r²SCAN predicts that Al_ads on Al-terminated D0_22-Al3Ta(101) (ideal cut, lowest-energy termination) (remark: not checked against measurements; this ideal face wouldn't be stable in equilibrium) has a Vineyard frequency prefactor, [010] crossing hop of 27 THz and a TS imaginary frequency, magnitude, across [010] of 3.1 THz.
r²SCAN gives the Al vacancy on Al-terminated I4/mmm Al4Ca(112) (ideal cut, lowest-energy termination) (remark: not checked against measurements; uses lower magnetic states in which it wasn't relaxed) an effective attempt frequency ν* (Vineyard) for migration along [-110] of 81 THz and an imaginary frequency of the transition state for diffusion along [-110] (absolute value) of 3.0 THz.
r²SCAN predicts that Si_ad on Si/Zr-terminated ZrSi(111) (CrB type) (ideal cut, lowest-energy termination) (remark: not checked against measurements; the path runs obliquely to this direction) has an effective attempt frequency ν* (Vineyard) for migration along [1-10] of 5.3 THz and an imaginary frequency of the transition state for diffusion along [1-10] (absolute value) of 4.4 THz.
r²SCAN gives the Si adatom on Rh/Si-terminated MnP-type RhSi(101) (top atoms shifted to the lowest form found in the cut's own cell) (remark: not checked against measurements) an effective attempt frequency ν* (Vineyard) for migration along [010] of 10 THz and an imaginary frequency of the transition state for diffusion along [010] (absolute value) of 0.3 THz.
r²SCAN predicts that the Al adatom on Al/Pt-terminated fluorite PtAl2(110) (ideal cut) (remark: not checked against measurements; this ideal face wouldn't be stable in equilibrium) has an effective attempt frequency ν* (Vineyard) for migration along [-110] of 9.7 THz and an imaginary frequency of the transition state for diffusion along [-110] (absolute value) of 2.8 THz.
r²SCAN predicts that the Si vacancy on Si-terminated fluorite CoSi2(311) (ideal cut, lowest-energy termination) (remark: not checked against measurements; the vibrations may not be converged with the k-points; a lower path may exist; this ideal face wouldn't be stable in equilibrium) has a Vineyard frequency prefactor, [0-11] crossing hop of 3.6 THz.
r²SCAN gives the silicon vacancy at the palladium-terminated (10-11) face of Pd2Si in the Fe2P structure (ideal cut, lowest-energy termination) (remark: not checked against measurements; the vibrations may not be converged with the k-points; a lower path may exist; a lower form of the defect may exist; the crystal distorts easily, so it may depend on the cell; may be far off, as the crystal is nearly unstable) a Vineyard frequency prefactor, [010] crossing hop of 34 THz.
r²SCAN gives the Si adatom on Ni/Si-terminated fluorite NiSi2(110) (ideal cut) (remark: not checked against measurements; this ideal face wouldn't be stable in equilibrium) a Vineyard frequency prefactor, [-110] crossing hop of 8.3 THz and a TS imaginary frequency, magnitude, across [-110] of 3.5 THz.
r²SCAN predicts that an isolated Al adatom on cubic L1_2 Al3Zr(100) with mixed Al/Zr termination (ideal cut, lowest-energy termination) (remark: not checked against measurements) has a ν_HTST of 8.2 THz and a magnitude of the imaginary frequency at the saddle point of 2.1 THz.
r²SCAN predicts that Ti(ads) on the FeB-type TiSi(001) surface (Si/Ti termination) (ideal cut, lowest-energy termination) (remark: not checked against measurements; its lowest form is Ti on Si's site plus Si adatom; may include the magnetism of the slab's underside; uses lower magnetic states in which it wasn't relaxed; this ideal face wouldn't be stable in equilibrium) has an effective attempt frequency ν* (Vineyard) for migration along [010] of 2.5 THz and an imaginary frequency of the transition state for diffusion along [010] (absolute value) of 0.8 THz.
r²SCAN predicts that the Cu vacancy on Al/Cu-terminated D513 Cu2Al3(11-20) (ideal cut) (remark: not checked against measurements; this ideal face wouldn't be stable in equilibrium) has an effective attempt frequency ν* (Vineyard) for migration along [001] of 13 THz and an imaginary frequency of the transition state for diffusion along [001] (absolute value) of 4.2 THz.
r²SCAN gives a surface Rh vacancy on Al/Rh-terminated RhAl(211) (CsCl structure) (ideal cut) (remark: not checked against measurements; uses lower magnetic states in which it wasn't relaxed; this ideal face wouldn't be stable in equilibrium) an effective attempt frequency ν* (Vineyard) for migration along [01-1] of 17 THz and an imaginary frequency of the transition state for diffusion along [01-1] (absolute value) of 1.5 THz.
r²SCAN gives an adatom of scandium on the (100)-oriented surface of CsCl-type ScAl terminated by aluminum atoms (ideal cut, lowest-energy termination) (remark: not checked against measurements; its lowest form is Sc on Al's site plus Al adatom; uses lower magnetic states in which it wasn't relaxed) a ν_HTST of 8.2 THz and a magnitude of the imaginary frequency at the saddle point of 2.9 THz.
r²SCAN gives surface V_Si on PdSi(011) (MnP prototype, Si termination) (ideal cut, lowest-energy termination) (remark: not checked against measurements; this ideal face wouldn't be stable in equilibrium) a Vineyard frequency prefactor, [100] crossing hop of 50 THz and a TS imaginary frequency, magnitude, across [100] of 1.8 THz.
r²SCAN gives the Cu adatom on Al-terminated θ-CuAl2(211) (ideal cut, lowest-energy termination) (remark: not checked against measurements; a lower path may exist; this ideal face wouldn't be stable in equilibrium) a Vineyard frequency prefactor, [-111] crossing hop of 430 THz and a TS imaginary frequency, magnitude, across [-111] of 1.5 THz.
r²SCAN gives the Ru vacancy on the (10-12) surface of hcp Ru (ideal cut, lowest-energy termination) (remark: not checked against measurements; uses lower magnetic states in which it wasn't relaxed) an effective attempt frequency ν* (Vineyard) for migration along [010] of 3.6 THz and an imaginary frequency of the transition state for diffusion along [010] (absolute value) of 2.5 THz.
r²SCAN gives a single Ti adatom on the Si-terminated (111) surface of C54-TiSi2 (top atoms shifted to the lowest form found in the cut's own cell, with a the shortest axis and c the longest) (remark: not checked against measurements; a lower path may exist; the path runs obliquely to this direction) an effective attempt frequency ν* (Vineyard) for migration along [-110] of 16 THz and an imaginary frequency of the transition state for diffusion along [-110] (absolute value) of 3.5 THz.
r²SCAN predicts that Ni(ads) on the CsCl-type NiAl(110) surface (Al/Ni termination) (ideal cut) (remark: not checked against measurements; uses lower magnetic states in which it wasn't relaxed) has an effective attempt frequency ν* (Vineyard) for migration along [001] of 8.3 THz and an imaginary frequency of the transition state for diffusion along [001] (absolute value) of 2.6 THz.
r²SCAN predicts that Si surface vacancy on C49 HfSi2(021) (Si-terminated) (ideal cut) (remark: not checked against measurements; another, rearranged cut of this plane is lower; this ideal face wouldn't be stable in equilibrium) has a Vineyard frequency prefactor, [100] crossing hop of 19 THz and a TS imaginary frequency, magnitude, across [100] of 2.9 THz.
r²SCAN predicts that an adatom of lutetium on the Lu-terminated (010) facet of LuSi in the CrB structure (ideal cut, lowest-energy termination) (remark: not checked against measurements; uses lower magnetic states in which it wasn't relaxed; this ideal face wouldn't be stable in equilibrium) has a Vineyard frequency prefactor, [001] crossing hop of 6.6 THz and a TS imaginary frequency, magnitude, across [001] of 0.4 THz.
r²SCAN gives the Si adatom on the Si-terminated (10-11) surface of C40 NbSi2 (top atoms shifted to the lowest form found in the cut's own cell) (remark: not checked against measurements; this form of the face wouldn't be stable in equilibrium) an effective attempt frequency ν* (Vineyard) for migration along [010] of 110 THz and an imaginary frequency of the transition state for diffusion along [010] (absolute value) of 1.8 THz.
r²SCAN gives an adsorbed Si atom on I4/mmm Pt2Si(110) with Si termination (ideal cut, lowest-energy termination) (remark: not checked against measurements) an effective attempt frequency ν* (Vineyard) for migration along [-110] of 0.57 THz and an imaginary frequency of the transition state for diffusion along [-110] (absolute value) of 2.4 THz.
r²SCAN gives the Si adatom on Mo/Si-terminated A15 Mo3Si(100) (ideal cut, lowest-energy termination) (remark: not checked against measurements) a Vineyard attempt frequency (along the faster of two perpendicular surface axes) of 1.9 THz and a magnitude of the saddle's imaginary frequency (along the faster of two perpendicular surface axes) of 2.2 THz.
r²SCAN gives the Al adatom on Al-terminated C2/m CuAl(11-1) (top atoms shifted to the lowest form found in the cut's own cell, cell with β = 125°) (remark: not checked against measurements; its lowest form is Al vacancy plus 2 × Al adatom; a lower form of the defect may exist; this form of the face wouldn't be stable in equilibrium; the path runs obliquely to this direction) an effective attempt frequency ν* (Vineyard) for migration along [1-10] of 160 THz and an imaginary frequency of the transition state for diffusion along [1-10] (absolute value) of 2.6 THz.